First-principles data

[r²SCAN+rVV10] unsupported (001) nanosheet comprising 6 cationic layers of t-HfO2 (P42/nmc), indexed with a = 3.6 Å, b = 3.6 Å, c = 5.2 Å, clean slab biaxially strained by -1.5% (remark: not checked against measurements; it may have no barrier to the lower form; only metastable): surface stress σs parallel to the 4.97 Å side of the cell (+ tensile, − compressive) = 3.26 N/m, surface stress perpendicular to the 4.97 Å cell edge (tensile positive) = 3.26 N/m, magnitude of the surface stress fxy (x along the 4.97 Å cell edge) = 6.29 N/m